Calculated properties

Task: estimate the LDA result for a two-dimensional (2D) nanosheet of NbW2S6 (-2.4% uniaxial strain along a shortest lattice vector).
Answer: work function φ 5.99 eV

Task: estimate the GGA-PBEsol result for a two-dimensional (2D) nanosheet of ordered MnSe0.5Te0.5 (remark: doubtful).
Answer: work function φ 4.56 eV

Task: estimate the GGA-PBE result for a two-dimensional (2D) nanosheet of GaSbSTe2 (remark: doubtful).
Answer: work function φ 4.41 eV

Task: estimate the GGA-PBEsol result for a sheet of CoBr2.
Answer: work function φ 5.60 eV

Task: estimate the RPBE result for a sheet of VS2 (+3% uniaxial strain in its plane, at right angles to a shortest lattice vector, other dimensions held).
Answer: work function φ 5.81 eV

Q: What does optB86b-vdW give for a two-dimensional (2D) nanosheet of ordered TiS0.5SeTe0.5 (remark: doubtful)?
A: The work function φ is 5.39 eV.

Task: estimate the PW91 result for a sheet of GeGa2Te4 (remark: doubtful).
Answer: work function φ 5.10 eV

Task: estimate the PW91 result for a two-dimensional (2D) nanosheet of LuNbSe4.
Answer: work function φ 5.73 eV

Q: What does LDA give for a two-dimensional (2D) nanosheet of TaSe2?
A: The work function φ is 5.63 eV.

Q: What does GGA-PBE give for a two-dimensional (2D) nanosheet of ReMoS4 (+1.6% uniaxial strain in its plane, at right angles to a shortest lattice vector, other dimensions held)?
A: The work function φ is 4.36 eV.

Task: estimate the GGA-PBEsol result for a two-dimensional (2D) nanosheet of HfSn2STe4Se.
Answer: work function φ 5.24 eV

Task: estimate the GGA-PBE result for a sheet of CoFePBr (on the lattice of MnFePBr) (remark: doubtful).
Answer: work function φ 5.42 eV

Q: What does r²SCAN give for a sheet of ZrSnTe4 (+2% biaxial strain in its plane)?
A: The work function φ is 5.61 eV.

Task: estimate the r²SCAN result for a two-dimensional (2D) nanosheet of MoReS3Se (+1% biaxial strain in its plane) (remark: doubtful).
Answer: work function φ 4.29 eV

Task: estimate the GGA-PBEsol result for a two-dimensional (2D) nanosheet of Cd2AsBr (+2.4% uniaxial strain in its plane, at right angles to a shortest lattice vector).
Answer: work function φ 4.67 eV

Task: estimate the GGA-PBEsol result for a sheet of HfTaSe4.
Answer: work function φ 4.86 eV

Q: What does revPBE give for a two-dimensional (2D) nanosheet of VMo2S6 (on the lattice of VSn2S6)?
A: The work function φ is 5.78 eV.

Q: What does LDA give for a sheet of HfVSe4 (+1% biaxial strain in its plane)?
A: The work function φ is 5.56 eV.

Task: estimate the GGA-PBEsol result for a two-dimensional (2D) nanosheet of ordered Hf0.5Ti0.5SeTe (+2.4% uniaxial strain in its plane, at right angles to a shortest lattice vector).
Answer: work function φ 5.04 eV

Task: estimate the LDA result for a two-dimensional (2D) nanosheet of Ge2MoCrTe6 (-1% biaxial strain in its plane).
Answer: work function φ 5.16 eV

Q: What does BLYP give for a two-dimensional (2D) nanosheet of VCl3 (+1.2% biaxial strain in its plane)?
A: The work function φ is 5.91 eV.

Q: What does r²SCAN give for a sheet of HfSnSe2Te2 (+4.8% biaxial strain in its plane)?
A: The work function φ is 6.00 eV.

Task: estimate the r²SCAN result for a two-dimensional (2D) nanosheet of ZrTe2 (remark: doubtful).
Answer: work function φ 4.93 eV

Task: estimate the GGA-PBEsol result for a sheet of MoTe2 (+0.8% biaxial strain in its plane).
Answer: work function φ 4.58 eV